DFT results

Formula, Space group, Case, Theory, Remark, Result
ordered Hf0.5Zr0.5O2, Pc, "S substituting for O, polar orthorhombic phase, Hf and Zr in alternate (001) planes, charge +3, spin 1/2, on the O site with 2 Hf and 1 Zr at a mean 2.11 Å, about C1 symmetry, nucleus: O with 1 S at 1.64 Å, 2 Hf at 2.22 to 2.31 Å and 1 Zr at 2.53 Å, 1.64 Å from the atom with the most spin", r2SCAN on HSE06 geometries, this charge is never the stable one; in a test radical the isotropic part was over 25% off the all-electron value, ¹⁷O isotropic hyperfine coupling constant -12.3 MHz; anisotropic ¹⁷O hyperfine coupling constant b (A∥ = a + 2b) -10.2 MHz
monoclinic HfO2, -, "Rh substituting for Hf, charge +2, spin 3/2, about C1 symmetry, nucleus: O with 1 Rh at 1.85 Å and 2 Hf at 2.25 to 2.45 Å, 1.85 Å from the atom with the most spin", DD-PBE0 on HSE06 geometries, "a lower, rearranged state exists", ¹⁷O isotropic hyperfine coupling constant -13.4 MHz; anisotropic ¹⁷O hyperfine coupling constant b (A∥ = a + 2b) 13.1 MHz; nuclear quadrupole coupling constant of ¹⁷O -3.53 MHz; spin density integrated over the atom's Voronoi cell 0.477 electrons
anatase TiO2, -, "Co substituting for Ti, charge +2, spin 3/2, about C1 symmetry, nucleus: O with 1 Co at 1.76 Å and 2 Ti at 2.02 to 2.08 Å, 1.76 Å from the atom with the most spin", r2SCAN on HSE06 geometries, "a lower, rearranged state exists; in a test radical the isotropic part was over 25% off the all-electron value", ¹⁷O isotropic hyperfine coupling constant -9.96 MHz; anisotropic ¹⁷O hyperfine coupling constant b (A∥ = a + 2b) -13.8 MHz
rutile SnO2, -, "Ca substituting for Sn, charge +1, spin 3/2, about Cs symmetry, nucleus: O with 3 Sn at 2.04 to 2.12 Å, 2.8 Å from the atom with the most spin, mean of 2 alike", HSE06, the ground state is unsure, ¹⁷O isotropic hyperfine coupling constant -1.60 MHz; anisotropic ¹⁷O hyperfine coupling constant b (A∥ = a + 2b) 1.63 MHz; nuclear quadrupole coupling constant of ¹⁷O 6.34 MHz; EFG asymmetry parameter η 0.36; spin density integrated over the atom's Voronoi cell 0.049 electrons; local s-channel spin population (PAW-sphere projection) 0.001 electrons
antiferrodistortive SrTiO3, -, "Pt substituting for Ti, charge -1, spin 1/2, about C1 symmetry, nucleus: O with 1 Ti at 1.92 Å, 1 Pt at 2.00 Å and 4 Sr at 2.62 to 2.90 Å, 2.0 Å from the atom with the most spin", DD-PBE0 on HSE06 geometries, some of the distortion may be the host's own, ¹⁷O isotropic hyperfine coupling constant -12.1 MHz; anisotropic ¹⁷O hyperfine coupling constant b (A∥ = a + 2b) -1.84 MHz; nuclear quadrupole coupling constant of ¹⁷O -5.98 MHz; spin density integrated over the atom's Voronoi cell 0.010 electrons
HfSiO4, I41/amd, "Al on Si's site next to Si on Hf's site, charge -2, spin 1/2, about C1 symmetry, nucleus: O with 1 Si at 1.59 Å and 1 Hf at 2.07 Å, 2.75 Å from the atom with the most spin", HSE06, -, ¹⁷O isotropic hyperfine coupling constant -53.1 MHz; anisotropic ¹⁷O hyperfine coupling constant b (A∥ = a + 2b) -4.44 MHz; nuclear quadrupole coupling constant of ¹⁷O -2.70 MHz; EFG asymmetry parameter η 0.21; spin density integrated over the atom's Voronoi cell 0.048 electrons; local s-channel spin population (PAW-sphere projection) 0.006 electrons
baddeleyite (ZrO2), -, "Tc substituting for Zr, charge -1, spin 1, about C1 symmetry, nucleus: O with 3 Zr at 2.13 to 2.25 Å and 1 Tc at 2.22 Å, 2.22 Å from the atom with the most spin", r2SCAN on HSE06 geometries, in a test radical the isotropic part was over 25% off the all-electron value, ¹⁷O isotropic hyperfine coupling constant -7.19 MHz; anisotropic ¹⁷O hyperfine coupling constant b (A∥ = a + 2b) -2.07 MHz
beta-Ga2O3, C2/m, "Li on Ga's site next to Ti on Ga's site, charge +1, spin 1, on the Ga site with 4 O at a mean 1.84 Å and the Ga site with 6 O at a mean 2.00 Å, about C1 symmetry, nucleus: O with 3 Ga at 1.85 to 2.01 Å, 2.48 Å from the atom with the most spin", DD-PBE0 on HSE06 geometries, -, ¹⁷O isotropic hyperfine coupling constant -18.1 MHz; anisotropic ¹⁷O hyperfine coupling constant b (A∥ = a + 2b) -11.8 MHz; nuclear quadrupole coupling constant of ¹⁷O 3.37 MHz; spin density integrated over the atom's Voronoi cell 0.132 electrons
rutile GeO2, -, "F-As pair (F_O–As_Ge), charge +1, spin 1/2, about Cs symmetry, nucleus: O with 2 Ge at 1.88 to 1.89 Å and 1 As at 1.93 Å, 1.93 Å from the atom with the most spin, mean of 2 alike", r2SCAN on HSE06 geometries, this charge is never the stable one; in a test radical the isotropic part was over 25% off the all-electron value, ¹⁷O isotropic hyperfine coupling constant -117 MHz; anisotropic ¹⁷O hyperfine coupling constant b (A∥ = a + 2b) -15.4 MHz
ZnO, -, "Na-Ag pair (Na_Zn–Ag_Zn), charge -1, spin 1/2, about Cs symmetry, nucleus: O with 4 Zn at 1.96 to 1.98 Å, 4.9 Å from the atom with the most spin, mean of 2 alike", r2SCAN on HSE06 geometries, sensitive to the k-mesh; in a test radical the isotropic part was over 25% off the all-electron value, ¹⁷O isotropic hyperfine coupling constant -2.42 MHz; anisotropic ¹⁷O hyperfine coupling constant b (A∥ = a + 2b) -1.78 MHz
c-In2O3, -, "Rh substituting for In, charge +2, spin 1, on the In site with 6 O at a mean 2.18 Å, about Ci symmetry, nucleus: O with 1 Rh at 1.87 Å and 3 In at 2.28 to 2.45 Å, 1.87 Å from the atom with the most spin, mean of 2 alike", HSE06, -, ¹⁷O isotropic hyperfine coupling constant -12.4 MHz; anisotropic ¹⁷O hyperfine coupling constant b (A∥ = a + 2b) 13.2 MHz; nuclear quadrupole coupling constant of ¹⁷O -2.86 MHz; EFG asymmetry parameter η 0.35; spin density integrated over the atom's Voronoi cell 0.311 electrons; local s-channel spin population (PAW-sphere projection) 0.005 electrons
MgO, -, "vacancy-Al pair (Va_Mg–Al_Mg), charge 0, spin 1/2, about Cs symmetry, nucleus: O with 5 Mg at 2.14 to 2.22 Å, with the most spin", r2SCAN on HSE06 geometries, "HSE06, which gave the structure, may spread the hole too far; its structure isn't quite that of the measured centre; in a test radical the isotropic part was over 25% off the all-electron value", ¹⁷O isotropic hyperfine coupling constant -77.0 MHz; anisotropic ¹⁷O hyperfine coupling constant b (A∥ = a + 2b) -91.1 MHz
α-quartz SiO2, P3221, "Li-Zr pair (Li_i–Zr_Si), charge 0, spin 1/2, about C2 symmetry, nucleus: O with 2 Si at 1.62 Å, 3.51 Å from the atom with the most spin, mean of 2 alike", r2SCAN on HSE06 geometries, in a test radical the isotropic part was over 25% off the all-electron value, ¹⁷O isotropic hyperfine coupling constant -3.09 MHz; anisotropic ¹⁷O hyperfine coupling constant b (A∥ = a + 2b) -0.50 MHz
α-Al2O3, R-3c, "Cl on O's site next to Y on Al's site, charge +2, spin 1/2, about C1 symmetry, nucleus: O with 3 Al at 1.87 to 2.00 Å, with the most spin", HSE06, -, ¹⁷O isotropic hyperfine coupling constant -46.0 MHz; anisotropic ¹⁷O hyperfine coupling constant b (A∥ = a + 2b) -108 MHz; nuclear quadrupole coupling constant of ¹⁷O -11.4 MHz; EFG asymmetry parameter η 0.26; spin density integrated over the atom's Voronoi cell 0.672 electrons; local s-channel spin population (PAW-sphere projection) 0.011 electrons
zircon (ZrSiO4), -, "H-vacancy pair (H_i–Va_O), charge 0, spin 1/2, about Cs symmetry, nucleus: O with 1 Si at 1.62 Å and 2 Zr at 2.12 to 2.25 Å, 4.42 Å from the atom with the most spin, mean of 2 alike", r2SCAN on HSE06 geometries, this charge is never the stable one; in a test radical the isotropic part was over 25% off the all-electron value, ¹⁷O isotropic hyperfine coupling constant -17.5 MHz; anisotropic ¹⁷O hyperfine coupling constant b (A∥ = a + 2b) -1.79 MHz
C-type Y2O3, -, "H-Si pair (H_i–Si_Y), charge +1, spin 1/2, on the Y site with 6 O at a mean 2.28 Å, about C1 symmetry, nucleus: O with 1 Si at 1.67 Å and 3 Y at 2.34 to 2.63 Å, 1.67 Å from the atom with the most spin", HSE06, this charge is never the stable one, ¹⁷O isotropic hyperfine coupling constant -65.2 MHz; anisotropic ¹⁷O hyperfine coupling constant b (A∥ = a + 2b) -12.3 MHz; nuclear quadrupole coupling constant of ¹⁷O -3.18 MHz; EFG asymmetry parameter η 0.53; spin density integrated over the atom's Voronoi cell 0.076 electrons; local s-channel spin population (PAW-sphere projection) 0.008 electrons